First-principles data

| crystal | space group | system | method | volume per atom [Å³ per atom] |
|---|---|---|---|---|
| CaPdO3 | C2/m | - | vdW-DF | 13.3 |
| MgTa2Se6 | #44 | - | MACE-MPA-0 (machine-learned potential) | 24.9 |
| Ge2Sn4SiC | #38 | +1.6% [100] uniaxial strain | DFT-PBEsol | 24.9 |
| Hf2Co | #140 | - | PET-OMat-S (machine-learned potential) | 18.0 |
| Ti2TaC3 | P-3m1 | - | PET-OMat-S (machine-learned potential) | 10.6 |
| Hf3NbC2N2 | P-6m2 | - | DFT-r2SCAN | 11.8 |
| pentacopper silicide | #189 | -2% [11-20] uniaxial strain | DFT-HSE06 | 12.0 |
| BeZnSe2 | #160 | +3% [0001] uniaxial strain | DFT-PBEsol | 19.9 |